Computed values

Formula  System  Functional  Remark  Result
O vacancy with added NH near the a-Al₂O₃/a-InGaZnO₄ interface  0.4 Å into the a-Al₂O₃ from interface 2  DFT-HSE06  one site in one model; the passivant doesn't stay bonded at the defect  net spin moment, q = +6 0.00 μ_B
extra In atom at an interstitial site near the amorphous Al₂O₃/amorphous InGa₃Zn₂O₈ interface  5.7 Å into the amorphous InGa3Zn2O8 from interface 2, bonded to 6 O at charge +3, bonded to 1 In + 3 O at charge +1  DFT-HSE06  one site in one model  net spin moment, q = +1 0.00 μ_B; nearest-neighbour distance of the In atom (In–O), q = +1 2.217 Å; IAO-based partial atomic charge on In at total charge +1 0.70 e